{"compound": "ZrTi2WN4", "space_group": "P2/m", "system": "fixed CrTi2ZrN4 cell", "method": "PBE", "density of states within about 0.2 eV of the Fermi level [states/eV per atom]": 0.398}
{"compound": "Ni2SeO", "space_group": "P4/mmm", "system": "under 2.5 GPa", "method": "PBEsol", "density of states within about 0.2 eV of the Fermi level [states/eV per atom]": 0.881, "mean Fermi velocity [10⁵ m/s]": 4.625}
{"compound": "V2S5", "space_group": "Cmmm", "system": "started as P2/m", "method": "PBE", "density of states within about 0.2 eV of the Fermi level [states/eV per atom]": 0.517, "spin polarisation near the Fermi level [%]": 14.55, "largest spin moment on one atom [μB]": 0.635, "energy relative to the Cmmm structure [meV/atom]": 0.00}
{"compound": "indium bismuthide", "space_group": "P4/mmm", "method": "TPSS", "density of states within about 0.2 eV of the Fermi level [states/eV per atom]": 0.536, "mean Fermi velocity [10⁵ m/s]": 9.694}
{"compound": "HfTi2BaO6", "space_group": "R32", "system": "under 3 GPa", "method": "PBEsol", "density of states within about 0.2 eV of the Fermi level [states/eV per atom]": 0.428, "spin polarisation near the Fermi level [%]": 30.93, "largest spin moment on one atom [μB]": 0.533}
{"compound": "NiAs-type PtBi", "method": "PBEsol", "density of states within about 0.2 eV of the Fermi level [states/eV per atom]": 0.465, "mean Fermi velocity [10⁵ m/s]": 9.019}
{"compound": "vanadium disulfide", "system": "2D sheet, both in-plane lattice constants changed by +0.8%", "method": "LDA", "density of states within about 0.2 eV of the Fermi level [states/eV per atom]": 0.769, "energy relative to the unstrained cell [meV/atom]": 1.264, "mean in-plane stress, positive in tension [N/m]": 0.922}
{"compound": "Cu2Na", "space_group": "P6/mmm", "method": "PBEsol", "density of states within about 0.2 eV of the Fermi level [states/eV per atom]": 0.284}
{"compound": "Ru3LaSi2", "space_group": "P6/mmm", "system": "ε_[0001] = +3%, uniaxial", "method": "PBEsol", "density of states within about 0.2 eV of the Fermi level [states/eV per atom]": 0.950}
{"compound": "ScHfB2", "space_group": "Pmc2_1", "system": "fixed HfTiB2 cell", "method": "r²SCAN+rVV10", "density of states within about 0.2 eV of the Fermi level [states/eV per atom]": 0.592}
{"compound": "NiRu", "space_group": "P4/mmm", "method": "PBE", "density of states within about 0.2 eV of the Fermi level [states/eV per atom]": 1.376, "mean Fermi velocity [10⁵ m/s]": 3.734, "Drude plasma energy (mean over directions) [eV]": 7.291, "Drude plasma energy (in the basal plane) [eV]": 7.490, "Drude plasma energy (along c) [eV]": 6.875, "resistivity times mean free path, ρλ (mean over directions) [10⁻¹⁶ Ω m²]": 4.460}
{"compound": "Sn2CuAg5", "space_group": "Pm", "method": "LAK", "remark": "doubtful: the k-mesh, or the interpolation on it, may be too coarse", "density of states within about 0.2 eV of the Fermi level [states/eV per atom]": 0.235}